DFT results

1. ZrCo3Si2 (C2/m): DFT (r2SCAN) net magnetic moment 0.0 μB per atom
2. La4ZnIn2 (R-3m): DFT (r2SCAN) net magnetic moment 0.0 μB per atom
3. Rb3CeSc2S6 (C2/m): r2SCAN+rVV10 net magnetic moment 0.1 μB per atom
4. EuAmV2O8 (I-4m2): DFT (r2SCAN) net magnetic moment 1.0 μB per atom